| compound | symmetry | method | remark | result |
|---|---|---|---|---|
| monoclinic K3Pr2HoSe6 | C2/m | r²SCAN+rVV10 shifted to the HSE06 gap | - | RI (long-wavelength limit) 2.29; ε∞ 5.24; n(589 nm) 2.45; double refraction at long wavelengths 0.138; birefringence at 589 nm 0.192; Abbe number 10 |
| Rb3TlU2Te6 | C2/m | r²SCAN+rVV10 shifted to the HSE06 gap | - | RI (long-wavelength limit) 2.63; ε∞ 6.92; n(589 nm) 2.92; double refraction at long wavelengths 0.455; birefringence at 589 nm 0.516; photon energy at which the direct absorption coefficient reaches 1 μm⁻¹ 1.28 eV |
| monoclinic Ca2PtIrO6 | C2/m | r²SCAN shifted to the HSE06 gap | - | RI (long-wavelength limit) 2.54; ε∞ 6.46; n(589 nm) 2.96; double refraction at long wavelengths 0.512; birefringence at 589 nm 1.139; photon energy at which the direct absorption coefficient reaches 1 μm⁻¹ 1.70 eV |
| monoclinic Tl2Hg2UI6 | C2/m | r²SCAN+rVV10 shifted to the HSE06 gap | - | RI (long-wavelength limit) 2.28; ε∞ 5.19; n(589 nm) 2.64; double refraction at long wavelengths 0.171; birefringence at 589 nm 0.404; photon energy at which the direct absorption coefficient reaches 1 μm⁻¹ 1.92 eV |
| In3SBr7 | P3m1 | r²SCAN+rVV10 shifted to the HSE06 gap | - | RI (long-wavelength limit) 2.10; ε∞ 4.39; n(589 nm) 2.18; double refraction at long wavelengths 0.036; birefringence at 589 nm 0.037; Abbe number 17 |
| monoclinic Cu2(CH4N2S)(CN)2 | P21 | r²SCAN shifted to the HSE06 gap | - | RI (long-wavelength limit) 1.93; ε∞ 3.72; n(589 nm) 2.00; double refraction at long wavelengths 0.276; birefringence at 589 nm 0.310; Abbe number 18 |
| orthorhombic AlPoCl | Pnnm | r²SCAN shifted to the HSE06 gap + spin-orbit coupling | - | RI (long-wavelength limit) 2.40; ε∞ 5.78; n(589 nm) 2.64; double refraction at long wavelengths 0.350; birefringence at 589 nm 0.588; photon energy at which the direct absorption coefficient reaches 1 μm⁻¹ 2.46 eV |
| triclinic C10H20MnO12 | P-1 | r²SCAN+U+rVV10 shifted to the HSE06 gap | - | RI (long-wavelength limit) 1.64; ε∞ 2.70; n(589 nm) 1.67; double refraction at long wavelengths 0.221; birefringence at 589 nm 0.245; Abbe number 32 |
| trigonal Cs2NaFeH6 | P-3m1 | r²SCAN shifted to the HSE06 gap | - | RI (long-wavelength limit) 1.66; ε∞ 2.74; n(589 nm) 1.69; double refraction at long wavelengths 0.019; birefringence at 589 nm 0.020; Abbe number 31 |
| Hg2CdF8 | P-1 | r²SCAN+rVV10 shifted to the HSE06 gap | - | RI (long-wavelength limit) 2.08; ε∞ 4.34; n(589 nm) 3.95; double refraction at long wavelengths 0.759; birefringence at 589 nm 3.553; photon energy at which the direct absorption coefficient reaches 1 μm⁻¹ 2.03 eV |
| triclinic FeGeSi30 | P1 | r²SCAN shifted to the HSE06 gap | - | RI (long-wavelength limit) 3.71; ε∞ 13.7; n(589 nm) 4.42; double refraction at long wavelengths 0.043; birefringence at 589 nm 0.367; photon energy at which the direct absorption coefficient reaches 1 μm⁻¹ 1.52 eV |
| monoclinic Zn2PaI8 | C2/m | r²SCAN+rVV10 shifted to the HSE06 gap | - | RI (long-wavelength limit) 1.83; ε∞ 3.37; n(589 nm) 1.88; double refraction at long wavelengths 0.052; birefringence at 589 nm 0.060; Abbe number 27 |
| C18H16Cl2N2O2 | P-1 | r²SCAN+rVV10 shifted to the HSE06 gap | - | RI (long-wavelength limit) 1.76; ε∞ 3.11; n(589 nm) 1.80; double refraction at long wavelengths 0.240; birefringence at 589 nm 0.269; Abbe number 27 |
| cubic gadolinium aluminum garnet | Ia-3d | r²SCAN shifted to the HSE06 gap | - | RI (long-wavelength limit) 1.83; ε∞ 3.36; n(589 nm) 1.85; Abbe number 60; photon energy at which the direct absorption coefficient reaches 1 μm⁻¹ 6.26 eV; calculated onset energy in excess of the band gap Eg 0.27 eV |
| tetragonal NaAcO2 | I41/amd | r²SCAN shifted to the HSE06 gap | - | RI (long-wavelength limit) 1.84; ε∞ 3.37; n(589 nm) 1.87; double refraction at long wavelengths 0.037; birefringence at 589 nm 0.044; Abbe number 32 |
| orthorhombic RbTl2CdCl5 | Immm | r²SCAN+rVV10 shifted to the HSE06 gap | - | RI (long-wavelength limit) 1.87; ε∞ 3.50; n(589 nm) 1.92; double refraction at long wavelengths 0.072; birefringence at 589 nm 0.083; Abbe number 24 |
| triclinic MgAl2Te3Se | P1 | r²SCAN+rVV10 shifted to the HSE06 gap | - | RI (long-wavelength limit) 2.49; ε∞ 6.19; n(589 nm) 2.67; double refraction at long wavelengths 0.025; birefringence at 589 nm 0.041; Abbe number 11 |
| Cs2MgPo2 | Ibam | r²SCAN+rVV10 shifted to the HSE06 gap | - | RI (long-wavelength limit) 2.19; ε∞ 4.80; n(589 nm) 2.38; double refraction at long wavelengths 0.061; birefringence at 589 nm 0.084; photon energy at which the direct absorption coefficient reaches 1 μm⁻¹ 2.62 eV |
| BiAuO2 | R-3m | r²SCAN shifted to the HSE06 gap | - | RI (long-wavelength limit) 2.42; ε∞ 5.86; n(589 nm) 2.56; double refraction at long wavelengths 0.148; birefringence at 589 nm 0.215; photon energy at which the direct absorption coefficient reaches 1 μm⁻¹ 3.08 eV |
| tetragonal FrPrSe4 | P4/nbm | r²SCAN+rVV10 shifted to the HSE06 gap | - | RI (long-wavelength limit) 2.53; ε∞ 6.38; n(589 nm) 2.80; double refraction at long wavelengths 0.396; birefringence at 589 nm 0.551; photon energy at which the direct absorption coefficient reaches 1 μm⁻¹ 2.29 eV |
| orthorhombic KRhF5 | Imma | r²SCAN shifted to the HSE06 gap | - | RI (long-wavelength limit) 1.66; ε∞ 2.75; n(589 nm) 1.71; double refraction at long wavelengths 0.051; birefringence at 589 nm 0.043; photon energy at which the direct absorption coefficient reaches 1 μm⁻¹ 3.17 eV |
| trigonal SrBiTaO6 | P-31c | r²SCAN shifted to the HSE06 gap | - | RI (long-wavelength limit) 2.04; ε∞ 4.17; n(589 nm) 2.13; double refraction at long wavelengths 0.211; birefringence at 589 nm 0.260; Abbe number 15 |
| hexagonal strontium cobaltite | - | r²SCAN+U shifted to the HSE06 gap | - | RI (long-wavelength limit) 2.37; ε∞ 5.60; n(589 nm) 2.56; double refraction at long wavelengths 0.308; birefringence at 589 nm 0.404; photon energy at which the direct absorption coefficient reaches 1 μm⁻¹ 2.72 eV |
| Rb3NaCr2O8 | P-3m1 | r²SCAN shifted to the HSE06 gap | - | RI (long-wavelength limit) 1.84; ε∞ 3.37; n(589 nm) 1.89; double refraction at long wavelengths 0.035; birefringence at 589 nm 0.038; Abbe number 21 |
| trigonal Rb3Ce(BO3)2 | P-3m1 | r²SCAN+U shifted to the HSE06 gap | - | RI (long-wavelength limit) 1.64; ε∞ 2.69; n(589 nm) 1.66; double refraction at long wavelengths 0.042; birefringence at 589 nm 0.044; Abbe number 52 |
| Sn4O(PO4)2 | P21/c | r²SCAN shifted to the HSE06 gap | - | RI (long-wavelength limit) 1.98; ε∞ 3.92; n(589 nm) 2.05; double refraction at long wavelengths 0.049; birefringence at 589 nm 0.052; Abbe number 19 |
| TiCrFeAl | F-43m | r²SCAN shifted to the HSE06 gap | - | RI (long-wavelength limit) 4.33; ε∞ 18.8; n(589 nm) 5.95; photon energy at which the direct absorption coefficient reaches 1 μm⁻¹ 2.02 eV; calculated onset energy in excess of the band gap Eg 0.68 eV; photon energy at which the direct absorption coefficient reaches 10 μm⁻¹ 2.15 eV |
| rhombohedral MgMnF6 | R-3 | r²SCAN+U shifted to the HSE06 gap | - | RI (long-wavelength limit) 1.59; ε∞ 2.52; n(589 nm) 1.61; double refraction at long wavelengths 0.005; birefringence at 589 nm 0.006; Abbe number 35 |
| monoclinic C14H12Cl2Cu2N6 | C2/c | r²SCAN+rVV10 shifted to the HSE06 gap | - | RI (long-wavelength limit) 1.97; ε∞ 3.88; n(589 nm) 2.10; double refraction at long wavelengths 0.522; birefringence at 589 nm 0.670; photon energy at which the direct absorption coefficient reaches 1 μm⁻¹ 2.75 eV |
| monoclinic Tl2UCl6 | P21/c | r²SCAN+U shifted to the HSE06 gap | - | RI (long-wavelength limit) 1.81; ε∞ 3.29; n(589 nm) 1.85; double refraction at long wavelengths 0.011; birefringence at 589 nm 0.013; Abbe number 31 |
| pyrochlore erbium stannate | - | r²SCAN shifted to the HSE06 gap | 4f levels left out | RI (long-wavelength limit) 1.94; ε∞ 3.75; n(589 nm) 1.97; Abbe number 43; photon energy at which the direct absorption coefficient reaches 1 μm⁻¹ 5.14 eV; calculated onset energy in excess of the band gap Eg 0.62 eV |
| orthorhombic CoMoTeO6 | P21212 | r²SCAN+U+rVV10 shifted to the HSE06 gap | - | RI (long-wavelength limit) 2.22; ε∞ 4.93; n(589 nm) 2.31; double refraction at long wavelengths 0.195; birefringence at 589 nm 0.231; Abbe number 18 |